Calculated properties

r²SCAN+U predicts that Mg2Mn2Ta2O9 (space group P-3c1) (at 600 K) has a phonon frequency below which 50% of the heat is carried of 61 cm^-1 and a phonon frequency below which 90% of the heat is carried of 130 cm^-1. r²SCAN predicts that orthorhombic disodium metasilicate (Na2SiO3) (space group Cmc21) (temperature: 300 K) has a phonon frequency below which 50% of the heat is carried of 77 cm^-1 and a phonon frequency below which 90% of the heat is carried of 240 cm^-1. r²SCAN gives monoclinic Ca5N2Se2 (space group C2/m) (temperature: 300 K) a phonon frequency below which 50% of the heat is carried of 47 cm^-1 and a phonon frequency below which 90% of the heat is carried of 219 cm^-1. r²SCAN predicts that MnGeN2 (space group Pna21) (at 300 K) has a phonon frequency below which 50% of the heat is carried of 75 cm^-1 and a phonon frequency below which 90% of the heat is carried of 154 cm^-1. r²SCAN predicts that CaFe2O4-type Dy2BaO4 (temperature: 600 K) has a phonon frequency below which 50% of the heat is carried of 56 cm^-1 and a phonon frequency below which 90% of the heat is carried of 135 cm^-1. r²SCAN predicts that hexagonal nickel cyanamide (NiCN2) (space group P63/mmc) (temperature: 600 K) has a phonon frequency below which 50% of the heat is carried of 106 cm^-1 and a phonon frequency below which 90% of the heat is carried of 213 cm^-1. r²SCAN predicts that LaB3O6 (space group C2/c) (at 600 K) has a phonon frequency below which 50% of the heat is carried of 118 cm^-1 and a phonon frequency below which 90% of the heat is carried of 771 cm^-1. r²SCAN predicts that monoclinic Sc3YS6 (space group P21/m) (temperature: 600 K) has a phonon frequency below which 50% of the heat is carried of 68 cm^-1 and a phonon frequency below which 90% of the heat is carried of 198 cm^-1. r²SCAN gives orthorhombic GaYSr2S5 (space group Cmc21) (temperature: 300 K) a phonon frequency below which 50% of the heat is carried of 48 cm^-1 and a phonon frequency below which 90% of the heat is carried of 131 cm^-1. r²SCAN+rVV10 gives orthorhombic InSr3P3 (space group Pnma) (temperature: 600 K) a phonon frequency below which 50% of the heat is carried of 44 cm^-1 and a phonon frequency below which 90% of the heat is carried of 119 cm^-1. r²SCAN+rVV10 predicts that triclinic Al2MgTe3Se (space group P1) (temperature: 600 K) has a phonon frequency below which 50% of the heat is carried of 35 cm^-1 and a phonon frequency below which 90% of the heat is carried of 82 cm^-1. r²SCAN+U gives monoclinic VMgSi2O6 (space group C2/c) (temperature: 300 K) a phonon frequency below which 50% of the heat is carried of 86 cm^-1 and a phonon frequency below which 90% of the heat is carried of 268 cm^-1.